Simulation summary

DFT-PBEsol predicts that a substitutional fluorine impurity at the oxygen site (F_O) (site 2 of 6) in ZnHgSeSO₈ (Pm, No. 6) (1 in 16) has an a-axis length of 5.102 Å, a lattice constant b of 6.237 Å, a c of 4.989 Å, a mean separation between the doped site and its nearest neighbour (NN) of 2.209 Å and a ΔV_atom/V_atom of 4.134 %.

DFT-r2SCAN predicts that a substitutional tungsten impurity at the tantalum site (W_Ta) (6-fold site) in AlTa₃C₂ MAX phase (5.56% W) has an a-axis length of 3.088 Å, a c of 19.18 Å, a ⟨d⟩ from the doped site to its 6 NNs of 2.201 Å and a ΔV_atom/V_atom of -0.321 %.

DFT-PBEsol predicts that a substitutional potassium impurity at the strontium site (K_Sr) in strontium digallide (SrGa₂) (P6/mmm, No. 191) (1 in 8) has an a-axis length of 4.314 Å, a c of 4.770 Å, a ⟨d⟩ from the doped site to its 12 NNs of 3.475 Å and a ΔV_atom/V_atom of 1.111 %.

DFT-r2SCAN gives HfTi7N4 (Amm2) an a-axis length of 6.109 Å, a lattice constant b of 6.986 Å and a c of 7.129 Å.

DFT-PBEsol gives a substitutional gallium impurity at the lead site (Ga_Pb) (6-fold site) in lead(II,IV) oxide (Pb₃O₄) (P4₂/mbc, No. 135) (1 in 12) an a-axis length of 8.692 Å, a c of 6.566 Å, a ⟨d⟩ from the doped site to its 6 NNs of 2.034 Å and a ΔV_atom/V_atom of -4.573 %.

DFT-PBEsol predicts that a substitutional strontium impurity at the sodium site (Sr_Na) in sodium carbide (NaC) (I4₁/acd, No. 142) (12.5% Sr) has an a-axis length of 6.748 Å, a c of 12.78 Å, a ⟨d⟩ from the doped site to its 6 NNs of 2.704 Å and a ΔV_atom/V_atom of 3.151 %.

DFT-r2SCAN gives Zn substituting for In (site 1 of 2) in In2GaN3 (P3m1) (1 in 8) an a-axis length of 3.385 Å, a c of 8.396 Å, a ⟨d⟩ from the doped site to its 4 NNs of 2.037 Å and a ΔV_atom/V_atom of -2.425 %.

DFT-PBE gives TiSi (Cmmm) an a-axis length of 3.659 Å, a lattice constant b of 4.193 Å, a c of 3.812 Å, a mass density of 4.313 g/cm3, an average nearest-neighbour interatomic distance of 2.642 Å and a shortest interatomic contact of 2.642 Å. As measured, TiSi (FeB type, Pnma) has a density of 4.34 g/cm³.

DFT-PBE predicts that Bi substituting for Cd in PbCdTe2 (R-3m) (14.3% Bi) has an a-axis length of 4.509 Å, a c of 22.08 Å, a ⟨d⟩ from the doped site to its 6 NNs of 3.159 Å and a ΔV_atom/V_atom of 1.446 %.

DFT-PBE predicts that a substitutional antimony impurity at the sulfur site (Sb_S) (next to 1 Hf and 2 Sn) in Sn₂TiHfS₈ (C2/m, No. 12) (1 in 16) has an a-axis length of 13.04 Å, a lattice constant b of 7.863 Å, a c of 7.248 Å, a ⟨d⟩ from the doped site to its 3 NNs of 2.532 Å and a ΔV_atom/V_atom of 8.317 %.

DFT-r2SCAN predicts that a substitutional gallium impurity at the aluminum site (Ga_Al) in AlNb₂C MAX phase (1 in 8) has an a-axis length of 3.106 Å, a c of 13.90 Å, a ⟨d⟩ from the doped site to its 12 NNs of 2.981 Å and a ΔV_atom/V_atom of -0.072 %.

DFT-PBE predicts that a substitutional indium impurity at the germanium site (In_Ge) (site 7 of 8) in SnGe₄Si (P3m1, No. 156) (1 in 24) has an a-axis length of 4.170 Å and a ⟨d⟩ from the doped site to its 4 NNs of 2.632 Å.

DFT-PBE gives CuMgPI (Pmm2, No. 25) an a-axis length of 3.761 Å, a lattice constant b of 4.347 Å and a c of 6.438 Å.

DFT-PBE gives C substituting for N in willemite-II Si3N4 (I-43d) (6.25% C) an a-axis length of 6.518 Å, a ⟨d⟩ from the doped site to its 3 NNs of 1.832 Å and a ΔV_atom/V_atom of 1.210 %.

DFT-PBEsol gives a substitutional indium impurity at the gallium site (In_Ga) (next to 4 As) in Ga₂PAs (R3m, No. 160) (1 in 16) an a-axis length of 3.943 Å, a c of 38.63 Å, a ⟨d⟩ from the doped site to its 4 NNs of 2.554 Å and a ΔV_atom/V_atom of 1.537 %.

DFT-PBEsol gives Ni₃CoSi₈ (Pm3̄m, No. 221) an a-axis length of 5.355 Å.